Relaxed structures from a DFT study of C on Si's site near the interface of SiO2 on 4H-SiC(1-100)

They can include metastable forms and reference structures, such as a clean host or a free molecule. Learned potentials proposed many of the starting structures, and made any amorphous part.

A periodic cell (C81H4O69Si111, charge -1, net moment 1 μB), relaxed in r2SCAN:
265
Lattice="12.3112 0 0 0 10.0772 0 -0.1149 0.7693 25.09" pbc="T T T"
Si 7.628 5.188 0.194
Si 4.548 5.312 0.189
C 7.763 7.087 0.21
C 4.637 7.242 0.179
H 3.068 10.047 0.177
Si 1.482 5.319 0.322
C 1.493 7.212 0.253
Si 10.734 5.184 0.37
C 10.716 7.093 0.394
Si 6.11 2.687 1.097
Si 3.04 2.8 1.122
C 9.145 4.545 1.129
C 6.087 4.582 1.051
Si 3.073 7.79 1.145
Si 6.217 7.842 1.085
Si 9.186 2.693 1.184
Si 12.292 2.668 1.157
C 12.297 4.561 1.171
C 3.042 4.699 1.183
Si 9.169 7.833 1.227
Si 12.271 7.788 1.199
C 3.085 9.657 1.204
C 12.2 9.662 1.203
C 6.347 9.769 1.157
C 9.023 9.776 1.181
C 7.671 0.358 1.673
Si 1.505 0.213 2.042
Si 4.673 0.228 2.03
C 7.647 1.917 1.95
C 1.532 2.107 2.023
C 4.568 2.122 1.993
Si 10.648 0.215 2.104
C 10.739 2.103 2.063
Si 6.125 5.22 2.873
Si 9.173 5.214 2.914
C 3.062 7.148 2.924
C 6.166 7.123 2.86
C 12.287 7.111 2.949
Si 12.282 5.212 2.952
Si 3.054 5.261 2.951
C 9.2 7.113 2.953
Si 7.658 2.599 3.771
Si 1.517 2.712 3.814
Si 4.588 2.709 3.792
Si 10.734 2.703 3.83
C 7.647 4.534 3.771
C 1.515 4.602 3.84
C 4.592 4.602 3.802
C 10.727 4.593 3.814
Si 10.738 7.74 3.834
Si 1.518 7.755 3.824
Si 4.622 7.76 3.78
Si 7.67 7.782 3.835
C 1.505 9.643 3.819
C 4.614 9.643 3.803
C 10.727 9.623 3.853
C 7.674 9.583 3.957
Si 9.168 0.148 4.729
Si 3.065 0.184 4.689
Si 6.169 0.153 4.7
Si 12.272 0.184 4.712
C 3.051 2.082 4.692
C 6.116 2.057 4.68
C 9.206 2.056 4.709
C 12.283 2.084 4.703
Si 1.508 5.226 5.614
Si 4.595 5.223 5.578
Si 7.661 5.188 5.569
Si 10.734 5.221 5.592
C 1.514 7.12 5.609
C 4.603 7.119 5.573
C 7.67 7.07 5.599
C 10.746 7.111 5.611
Si 6.129 2.683 6.442
Si 3.048 2.699 6.465
Si 9.208 2.685 6.476
Si 12.275 2.7 6.478
C 3.055 4.591 6.493
C 6.119 4.57 6.462
C 9.208 4.573 6.479
C 12.27 4.591 6.496
Si 3.065 7.739 6.477
Si 6.145 7.734 6.472
Si 9.2 7.732 6.489
Si 12.278 7.74 6.497
C -0.028 9.626 6.495
C 3.049 9.626 6.477
C 6.12 9.619 6.504
C 9.228 9.619 6.528
C 4.59 2.066 7.326
C 1.498 2.074 7.355
C 7.665 2.063 7.351
C 10.752 2.076 7.396
Si 4.591 10.246 7.358
Si 7.673 10.242 7.368
Si 1.508 10.255 7.368
Si 10.752 10.252 7.4
Si 6.125 5.211 8.226
Si 3.056 5.216 8.277
Si 9.207 5.215 8.255
Si 12.261 5.219 8.277
C -0.037 7.112 8.289
C 3.063 7.111 8.271
C 6.144 7.102 8.25
C 9.213 7.107 8.275
Si 1.488 2.689 9.123
Si 4.595 2.693 9.074
Si 7.664 2.693 9.114
C 7.656 4.581 9.098
Si 4.623 7.723 9.142
C 4.591 9.606 9.134
Si 10.752 2.702 9.18
C 1.49 4.58 9.15
C 4.609 4.583 9.168
C 10.728 4.595 9.211
Si 1.514 7.736 9.15
Si 7.676 7.736 9.151
Si 10.73 7.74 9.184
C 1.502 9.623 9.158
C 7.681 9.621 9.155
C 10.763 9.628 9.189
C 3.053 2.039 9.916
C 6.11 2.059 9.961
C 9.197 2.068 10.023
Si 3.059 10.218 10.012
Si 6.128 10.251 9.996
Si 9.218 10.261 10.048
C -0.013 2.09 10.111
Si -0.021 10.262 10.087
Si 7.648 5.224 10.841
Si 1.484 5.228 10.915
C 1.519 7.119 10.935
C 4.663 7.104 10.936
C 7.681 7.122 10.945
Si 4.648 5.21 10.977
Si 10.718 5.248 11.015
C 10.713 7.141 11.001
Si 3.036 2.69 11.61
Si 6.068 2.666 11.71
C 3.034 4.579 11.748
Si 9.209 2.676 11.791
C 9.122 4.552 11.775
Si 3.11 7.689 11.778
Si -0.029 7.755 11.813
Si 6.174 7.791 11.835
C 3.072 9.559 11.803
C 6.137 9.665 11.77
C 9.221 9.684 11.846
Si -0.015 2.745 11.925
C 6.207 4.539 11.86
C -0.045 4.641 11.93
Si 9.176 7.806 11.88
C -0.018 9.618 11.892
C 4.516 2.081 12.594
C 7.604 2.108 12.634
C 1.611 2.041 12.651
C 10.734 2.08 12.718
Si 1.567 10.214 12.692
Si 4.591 10.267 12.656
Si 7.648 10.32 12.676
Si 10.761 10.284 12.794
O 8.699 4.935 13.15
O 3.276 6.918 13.238
O 12.244 7.098 13.32
Si 7.155 4.44 13.519
Si 2.988 5.325 13.451
O 6.382 7.488 13.47
O 8.975 7.555 13.519
Si 0.082 5.498 13.613
H 10.665 2.473 13.742
O 7.31 2.828 13.889
O 2.122 2.512 13.955
Si 3.766 2.766 14.124
H 4.624 9.816 14.064
O 1.561 5.234 14.2
O 1.718 9.716 14.23
O 7.61 9.715 14.197
O 4.004 4.395 14.329
Si 7.655 8.085 14.341
O 10.822 9.829 14.375
O 11.38 5.085 14.803
O 6.652 5.116 14.867
O 4.198 2.074 15.495
Si 1.757 8.998 15.67
O 2.79 7.74 15.751
O 7.648 7.813 15.94
Si 11.186 9.413 15.901
O 0.233 8.518 15.975
Si 11.331 4.686 16.368
Si 6.111 5.163 16.383
O 11.017 3.099 16.463
O 5.077 6.413 16.457
O 9.954 8.678 16.613
O 11.517 0.618 16.813
Si 3.989 7.53 16.836
O 2.277 10.1 16.756
Si 4.194 2.843 16.919
O 5.486 3.786 16.963
O 2.955 3.869 17.094
O 0.446 4.937 17.137
O 10.12 5.461 17.089
O 4.624 9.032 17.096
Si 8.502 8.356 17.247
O 7.418 5.274 17.28
Si 11.7 2.04 17.479
O 0.941 2.432 17.715
Si 3.586 10.154 17.724
Si 1.533 3.938 17.84
O 4.168 1.579 17.94
Si 8.799 5.54 18.022
O 7.776 9.646 17.969
O 3.259 7.107 18.227
O 8.675 7.149 18.354
O 11.041 2.161 18.942
O 8.902 4.371 19.159
O 3.184 9.6 19.195
O 1.808 4.352 19.375
Si 8.025 10.215 19.507
Si 3.34 8.022 19.567
O 9.602 9.808 19.619
O 7.898 1.8 19.788
O 4.827 7.791 20.144
Si 8.567 3.262 20.332
O 11.704 8.178 20.347
Si 11.291 2.178 20.545
O 2.093 7.611 20.481
O 7.019 9.33 20.477
Si 10.681 9.391 20.75
Si 1.213 4.364 20.88
O 11.549 0.657 21.048
O 0.212 3.1 21.022
O 9.914 2.804 21.112
O 0.386 5.756 21.063
Si 0.615 7.364 21.084
Si 6.113 8.083 21.079
O 6.936 6.689 21.236
O 7.79 4.2 21.44
O 2.449 4.186 21.943
O 9.68 8.995 21.943
Si 7.806 5.669 22.17
O 9.242 6.457 22.349
O 5.486 8.357 22.534
O 0.621 7.928 22.582
Si 9.375 7.921 23.082
O 2.941 8.977 23.128
Si 2.752 4.55 23.498
Si 4.482 8.952 23.635
O 7.312 5.494 23.712
Si 1.41 8.815 23.665
O 0.77 10.327 23.698
O 4.969 10.515 23.745
O 7.651 0.968 23.755
O 4.096 5.471 23.757
O 10.488 0.869 23.889
O 1.46 5.458 23.904
O 7.997 8.276 23.907
H 10.686 5.561 24.043
O 10.652 8.147 24.057
Si 6.2 1.161 24.517
Si 11.969 1.052 24.576
Si 9.049 1.251 24.562
O 2.864 3.294 24.558
O 5.931 2.768 24.684
O 9.124 2.879 24.748
O -0.096 2.672 24.764

A periodic cell (C81H4O69Si111), relaxed in r2SCAN:
265
Lattice="12.3112 0 0 0 10.0772 0 -0.1149 0.7693 25.09" pbc="T T T"
Si 7.625 5.146 0.203
Si 4.546 5.267 0.198
C 7.763 7.051 0.223
C 4.632 7.195 0.192
H 3.061 10.026 0.185
Si 1.479 5.292 0.321
C 1.491 7.184 0.257
Si 10.726 5.138 0.376
C 10.719 7.051 0.393
Si 3.032 2.779 1.126
C 6.091 4.54 1.076
Si 3.066 7.761 1.146
Si 6.203 7.794 1.091
Si 6.115 2.64 1.167
Si 12.289 2.645 1.161
C 9.135 4.5 1.154
C 12.295 4.535 1.177
C 3.037 4.673 1.192
Si 9.18 7.784 1.228
Si 12.274 7.757 1.2
C 3.075 9.63 1.209
C 12.21 9.631 1.221
Si 9.172 2.643 1.251
C 6.349 9.717 1.283
C 9.021 9.718 1.305
Si 4.64 0.207 2.049
C 1.528 2.085 2.029
C 4.551 2.098 2.017
Si 1.505 0.192 2.051
C 7.666 0.173 2.106
Si 10.68 0.19 2.126
C 7.644 1.885 2.087
C 10.748 2.077 2.086
Si 6.115 5.202 2.881
Si 9.177 5.196 2.923
C 3.055 7.135 2.929
C 6.152 7.103 2.863
Si 3.046 5.247 2.954
Si 12.283 5.197 2.954
C 9.21 7.093 2.956
C 12.287 7.096 2.954
C 7.667 9.689 3.656
Si 1.513 2.704 3.817
Si 4.569 2.711 3.804
Si 7.654 2.651 3.821
Si 10.744 2.704 3.841
C 1.511 4.593 3.845
C 4.585 4.598 3.811
C 7.644 4.556 3.789
C 10.729 4.588 3.822
Si 1.514 7.744 3.831
Si 4.605 7.746 3.789
Si 10.748 7.725 3.842
Si 7.666 7.763 3.775
C 1.502 9.632 3.827
C 4.593 9.633 3.812
C 10.739 9.613 3.864
Si 3.049 0.182 4.701
Si 6.137 0.191 4.658
Si 9.19 0.186 4.686
Si 12.281 0.182 4.724
C 3.043 2.078 4.702
C 6.107 2.078 4.693
C 9.206 2.077 4.721
C 12.283 2.079 4.713
Si 1.504 5.224 5.619
Si 4.587 5.226 5.586
Si 7.657 5.221 5.568
Si 10.736 5.224 5.599
C 1.511 7.119 5.612
C 4.596 7.121 5.575
C 7.667 7.133 5.561
C 10.746 7.113 5.613
C 6.146 9.632 6.445
Si 3.041 2.704 6.473
Si 6.124 2.704 6.457
Si 9.206 2.706 6.49
Si 12.275 2.705 6.486
C 3.05 4.594 6.497
C 6.122 4.594 6.461
C 9.199 4.597 6.478
C 12.267 4.594 6.5
Si 3.058 7.741 6.484
Si 6.136 7.746 6.461
Si 9.202 7.744 6.479
Si 12.279 7.741 6.505
C 3.046 9.63 6.479
C 9.194 9.631 6.47
C 12.279 9.629 6.498
C 4.588 2.078 7.326
Si 4.597 10.26 7.337
C 1.495 2.079 7.36
C 7.661 2.08 7.353
C 10.746 2.088 7.395
Si 1.505 10.261 7.375
Si 7.669 10.264 7.358
Si 10.74 10.266 7.379
Si 6.122 5.226 8.23
C 6.145 7.119 8.235
Si 3.052 5.222 8.283
Si 9.204 5.23 8.26
Si 12.259 5.225 8.284
C 3.06 7.117 8.271
C 9.206 7.124 8.26
C 12.271 7.118 8.29
Si 1.485 2.698 9.13
Si 4.592 2.704 9.08
Si 7.661 2.708 9.121
C 7.653 4.596 9.097
Si 4.622 7.732 9.138
Si 7.673 7.75 9.147
C 4.6 9.617 9.11
C 7.678 9.635 9.136
Si 10.748 2.713 9.186
C 1.487 4.588 9.152
C 4.607 4.594 9.166
C 10.723 4.606 9.21
Si 1.511 7.743 9.155
Si 10.726 7.749 9.18
C 1.499 9.629 9.155
C 10.748 9.638 9.164
C 3.051 2.048 9.914
C 6.108 2.071 9.96
C 9.193 2.08 10.022
Si 3.062 10.227 10.002
Si 6.128 10.265 9.99
Si 9.212 10.274 10.043
C -0.019 2.098 10.109
Si -0.029 10.271 10.079
Si 7.645 5.236 10.845
Si 1.481 5.235 10.921
C 1.516 7.126 10.935
C 4.663 7.114 10.927
C 7.679 7.135 10.934
Si 4.646 5.221 10.98
Si 10.716 5.258 11.019
C 10.708 7.152 10.992
Si 3.034 2.7 11.613
Si 6.065 2.678 11.714
C 3.032 4.588 11.746
Si 9.207 2.687 11.795
C 9.119 4.563 11.775
Si 3.109 7.698 11.775
Si -0.034 7.764 11.811
Si 6.172 7.802 11.831
C 3.074 9.569 11.789
C 6.136 9.676 11.759
C 9.218 9.694 11.835
Si -0.018 2.754 11.929
C -0.049 4.65 11.93
C 6.205 4.551 11.858
Si 9.173 7.817 11.876
C -0.024 9.627 11.879
C 1.609 2.048 12.649
C 4.514 2.09 12.592
C 7.601 2.117 12.632
C 10.731 2.088 12.718
Si 1.566 10.22 12.685
Si 4.59 10.276 12.651
Si 7.646 10.329 12.672
Si 10.758 10.292 12.791
O 8.696 4.945 13.148
O 3.282 6.928 13.232
O 12.232 7.105 13.315
Si 7.152 4.449 13.524
Si 2.988 5.336 13.453
O 6.38 7.496 13.461
O 8.971 7.564 13.51
Si 0.076 5.507 13.618
H 10.661 2.479 13.743
O 7.306 2.836 13.886
O 2.12 2.52 13.951
Si 3.764 2.774 14.127
H 4.625 9.817 14.055
O 1.56 5.249 14.196
O 1.721 9.709 14.215
O 7.606 9.722 14.188
O 4.003 4.403 14.327
Si 7.652 8.092 14.339
O 10.818 9.826 14.364
O 11.379 5.087 14.806
O 6.648 5.127 14.866
O 4.2 2.078 15.492
O 2.789 7.74 15.749
Si 1.757 8.999 15.664
O 7.647 7.819 15.934
Si 11.184 9.414 15.894
O 0.232 8.521 15.962
Si 11.33 4.69 16.374
Si 6.109 5.167 16.386
O 11.01 3.105 16.473
O 5.076 6.417 16.456
O 9.952 8.681 16.608
O 2.277 10.104 16.745
O 11.518 0.624 16.796
Si 3.987 7.532 16.836
Si 4.195 2.845 16.92
O 5.486 3.789 16.961
O 2.953 3.869 17.088
O 0.448 4.94 17.137
O 10.122 5.47 17.093
O 4.622 9.034 17.094
Si 8.501 8.359 17.245
O 7.42 5.276 17.276
Si 11.697 2.038 17.478
O 0.936 2.433 17.716
Si 3.583 10.157 17.72
Si 1.532 3.937 17.836
O 4.166 1.58 17.938
Si 8.798 5.544 18.022
O 7.777 9.649 17.968
O 3.263 7.107 18.228
O 8.67 7.153 18.353
O 11.039 2.134 18.944
O 8.898 4.376 19.161
O 3.178 9.601 19.19
O 1.812 4.346 19.373
Si 8.021 10.214 19.505
Si 3.334 8.025 19.565
O 9.593 9.798 19.634
O 7.895 1.798 19.787
O 4.811 7.793 20.168
Si 8.561 3.26 20.325
O 11.695 8.172 20.366
Si 11.283 2.171 20.546
O 2.085 7.615 20.477
O 7.014 9.328 20.478
Si 10.67 9.385 20.764
Si 1.212 4.35 20.874
O 0.209 3.089 21.02
O 11.527 0.656 21.079
O 9.909 2.809 21.11
O 0.39 5.744 21.065
Si 0.613 7.352 21.081
Si 6.106 8.09 21.085
O 6.917 6.692 21.266
O 7.774 4.19 21.437
O 2.446 4.162 21.944
O 9.674 8.982 21.964
Si 7.792 5.653 22.171
O 9.233 6.43 22.351
O 5.494 8.399 22.545
O 0.633 7.9 22.589
Si 9.376 7.889 23.082
O 2.943 8.985 23.157
Si 2.749 4.518 23.495
O 7.31 5.465 23.723
Si 1.405 8.795 23.667
Si 4.481 8.928 23.662
O 0.742 10.299 23.706
O 4.098 5.433 23.768
O 7.641 0.89 23.855
O 1.459 5.425 23.91
O 8.007 8.241 23.929
O 4.97 10.477 23.894
O 10.444 0.794 24.001
H 10.661 5.502 24.053
O 10.662 8.091 24.057
Si 11.957 1.018 24.6
Si 6.215 1.117 24.629
O 2.863 3.266 24.566
Si 9.018 1.198 24.666
O 12.19 2.64 24.773
O 5.966 2.725 24.758
O 9.074 2.824 24.818

A periodic cell (C81H4O69Si111, charge +1, net moment 1 μB), relaxed in r2SCAN:
265
Lattice="12.3112 0 0 0 10.0772 0 -0.1149 0.7693 25.09" pbc="T T T"
Si 7.622 5.123 0.184
Si 4.546 5.262 0.191
C 7.795 7.036 0.185
C 4.651 7.193 0.188
H 3.065 10.028 0.18
Si 1.482 5.291 0.315
C 1.491 7.184 0.253
Si 10.722 5.117 0.364
C 10.711 7.034 0.37
Si 3.034 2.78 1.119
C 6.094 4.539 1.073
Si 3.07 7.764 1.149
Si 6.202 7.806 1.114
Si 6.116 2.638 1.166
Si 12.291 2.645 1.157
C 9.134 4.497 1.151
C 12.296 4.537 1.173
C 3.04 4.675 1.19
Si 12.281 7.769 1.205
C 3.079 9.631 1.204
C 12.21 9.636 1.216
Si 9.171 2.636 1.252
Si 9.182 7.812 1.251
C 6.36 9.719 1.282
C 9.027 9.724 1.301
C 1.531 2.087 2.025
C 4.553 2.098 2.015
Si 1.508 0.195 2.05
Si 4.637 0.21 2.051
C 7.663 0.179 2.112
Si 10.687 0.197 2.129
C 7.645 1.884 2.089
C 10.75 2.08 2.084
Si 6.116 5.201 2.881
Si 9.176 5.195 2.92
C 3.057 7.136 2.927
C 6.157 7.104 2.865
C 9.208 7.095 2.949
C 12.282 7.097 2.948
Si 3.046 5.248 2.953
Si 12.281 5.198 2.951
C 7.67 9.693 3.656
Si 1.514 2.706 3.816
Si 4.57 2.712 3.804
Si 7.655 2.653 3.824
Si 10.745 2.706 3.843
C 1.511 4.596 3.842
C 4.586 4.601 3.809
C 7.645 4.558 3.788
C 10.728 4.592 3.819
Si 1.515 7.748 3.833
Si 4.603 7.75 3.796
Si 7.663 7.771 3.787
C 1.503 9.635 3.823
C 4.596 9.635 3.81
Si 10.75 7.732 3.851
C 10.739 9.617 3.863
Si 3.049 0.186 4.705
Si 6.137 0.196 4.665
Si 9.191 0.192 4.692
Si 12.282 0.186 4.729
C 3.044 2.08 4.7
C 6.108 2.081 4.693
C 9.207 2.081 4.721
C 12.284 2.082 4.711
Si 1.504 5.226 5.619
Si 4.587 5.228 5.588
Si 7.658 5.223 5.572
Si 10.736 5.226 5.601
C 1.51 7.121 5.609
C 4.597 7.123 5.574
C 7.669 7.136 5.562
C 10.745 7.115 5.612
C 6.147 9.635 6.445
Si 3.041 2.707 6.474
Si 6.124 2.707 6.461
Si 9.207 2.709 6.494
Si 12.275 2.708 6.488
C 3.051 4.597 6.495
C 6.122 4.597 6.461
C 9.199 4.6 6.478
C 12.267 4.597 6.499
Si 3.057 7.744 6.487
Si 6.135 7.749 6.466
Si 9.203 7.748 6.486
Si 12.279 7.744 6.509
C 3.047 9.632 6.477
C 9.195 9.634 6.47
C 12.28 9.631 6.497
C 4.589 2.081 7.326
Si 4.596 10.263 7.342
C 1.496 2.081 7.36
C 7.662 2.083 7.353
C 10.747 2.091 7.395
Si 1.505 10.264 7.38
Si 7.67 10.267 7.363
Si 10.741 10.269 7.384
Si 6.122 5.229 8.234
C 6.145 7.122 8.236
Si 3.051 5.225 8.285
Si 9.204 5.233 8.263
Si 12.259 5.228 8.286
C 3.06 7.119 8.27
C 9.207 7.126 8.261
C 12.271 7.12 8.289
Si 1.485 2.7 9.132
Si 4.592 2.708 9.083
Si 7.661 2.711 9.125
C 7.654 4.599 9.099
Si 4.622 7.735 9.141
C 4.601 9.619 9.11
C 7.679 9.638 9.137
Si 10.749 2.716 9.188
C 1.487 4.59 9.152
C 4.608 4.597 9.166
C 10.723 4.607 9.21
Si 1.511 7.745 9.159
Si 7.673 7.753 9.151
Si 10.726 7.751 9.184
C 1.5 9.631 9.155
C 10.749 9.64 9.165
C 3.052 2.05 9.916
C 6.108 2.074 9.962
C 9.194 2.082 10.023
Si 3.062 10.23 10.007
Si 6.128 10.267 9.995
Si 9.213 10.276 10.047
C -0.018 2.099 10.11
Si -0.028 10.272 10.084
Si 7.644 5.24 10.848
Si 1.481 5.238 10.923
C 1.516 7.128 10.935
C 4.663 7.117 10.927
C 7.679 7.137 10.934
Si 4.645 5.223 10.984
Si 10.717 5.26 11.021
C 10.708 7.153 10.992
Si 3.035 2.703 11.617
Si 6.063 2.681 11.716
C 3.032 4.591 11.748
Si 9.209 2.688 11.797
C 9.117 4.565 11.78
Si 3.109 7.7 11.778
Si -0.034 7.765 11.814
Si 6.172 7.804 11.833
C 3.075 9.572 11.79
C 6.137 9.679 11.761
C 9.219 9.696 11.837
Si -0.018 2.756 11.931
C 6.205 4.553 11.86
C -0.048 4.651 11.93
Si 9.173 7.819 11.878
C -0.023 9.628 11.88
C 4.513 2.092 12.595
C 7.601 2.118 12.638
C 1.61 2.048 12.654
C 10.731 2.088 12.72
Si 1.566 10.219 12.691
Si 4.59 10.278 12.656
Si 7.647 10.328 12.679
Si 10.759 10.292 12.797
O 8.696 4.945 13.15
O 3.283 6.93 13.232
O 12.232 7.105 13.315
Si 7.151 4.455 13.529
Si 2.988 5.339 13.458
O 6.38 7.492 13.46
O 8.97 7.561 13.509
Si 0.075 5.508 13.622
H 10.663 2.48 13.745
O 7.311 2.838 13.884
O 2.119 2.52 13.952
Si 3.763 2.775 14.133
H 4.624 9.817 14.059
O 1.559 5.25 14.197
O 1.724 9.703 14.216
O 7.606 9.717 14.191
O 4.003 4.403 14.328
Si 7.651 8.087 14.341
O 10.819 9.827 14.367
O 11.374 5.082 14.802
O 6.644 5.126 14.871
O 4.199 2.075 15.495
Si 1.756 8.994 15.668
O 2.787 7.734 15.754
O 7.644 7.808 15.934
Si 11.183 9.409 15.898
O 0.231 8.517 15.961
Si 11.328 4.684 16.371
Si 6.105 5.162 16.393
O 11.009 3.098 16.467
O 5.071 6.41 16.466
O 9.949 8.671 16.602
O 2.275 10.101 16.746
O 11.511 0.615 16.807
Si 3.982 7.526 16.845
Si 4.194 2.84 16.925
O 5.486 3.782 16.964
O 2.953 3.865 17.09
O 0.446 4.936 17.131
O 10.12 5.464 17.088
O 4.617 9.027 17.107
Si 8.501 8.349 17.241
O 7.417 5.271 17.281
Si 11.695 2.035 17.477
O 0.933 2.429 17.718
Si 3.578 10.154 17.724
Si 1.529 3.934 17.832
O 4.165 1.575 17.943
Si 8.798 5.539 18.019
O 7.774 9.641 17.959
O 3.253 7.102 18.237
O 8.671 7.148 18.354
O 11.035 2.139 18.944
O 8.901 4.373 19.162
O 3.167 9.6 19.196
O 1.801 4.348 19.371
Si 8.019 10.21 19.49
Si 3.325 8.025 19.569
O 9.592 9.795 19.625
O 7.892 1.791 19.774
O 4.801 7.796 20.18
Si 8.56 3.248 20.311
O 11.695 8.168 20.364
Si 11.28 2.172 20.543
O 2.085 7.618 20.5
O 7.02 9.323 20.473
Si 10.674 9.387 20.746
Si 1.206 4.348 20.87
O 0.202 3.09 21.028
O 11.526 0.654 21.076
O 9.901 2.8 21.111
O 0.386 5.743 21.077
Si 0.609 7.349 21.084
Si 6.106 8.09 21.073
O 6.916 6.689 21.261
O 7.761 4.173 21.427
O 2.445 4.159 21.939
O 9.68 8.978 21.956
Si 7.779 5.633 22.149
O 9.227 6.412 22.343
O 5.521 8.402 22.549
O 0.61 7.902 22.598
Si 9.37 7.872 23.043
O 2.951 8.969 23.156
Si 2.75 4.516 23.484
O 7.306 5.454 23.709
Si 1.411 8.795 23.657
Si 4.492 8.927 23.652
O 0.753 10.3 23.708
O 4.099 5.434 23.764
O 7.645 0.882 23.852
O 1.462 5.426 23.907
O 8.017 8.237 23.937
O 4.97 10.478 23.898
O 10.45 0.794 23.997
H 10.661 5.499 24.036
O 10.616 8.107 24.074
Si 11.964 1.023 24.591
Si 6.218 1.118 24.622
O 2.866 3.268 24.562
Si 9.024 1.202 24.655
O 12.192 2.644 24.769
O 5.974 2.725 24.756
O 9.074 2.825 24.816
